At the r²SCAN+rVV10 level, La2InSb4 (P-4m2) shows an interband ε2 (0.5 eV) of 27, an interband ε2 (0.75 eV) of 21, an interband ε2 (1 eV) of 17, an interband ε2 (1.25 eV) of 9.7, an interband ε2 (1.5 eV) of 9.3 and an interband ε2 (2 eV) of 13. At the r2SCAN level, YPdAl (Pbcm) shows an interband ε2 (3 eV) of 8.5 and an interband ε2 (5 eV) of 7.4. At the r2SCAN level, Y2NbPt4Ge3 (P-4m2) shows an interband ε2 (0.5 eV) of 48, an interband ε2 (0.75 eV) of 25, an interband ε2 (1 eV) of 18, an interband ε2 (1.25 eV) of 23, an interband ε2 (1.5 eV) of 18 and an interband ε2 (2 eV) of 15. According to r2SCAN, AuSbAs2 (R3m) has an interband ε2 (3 eV) of 5.8 and an interband ε2 (5 eV) of 2.0.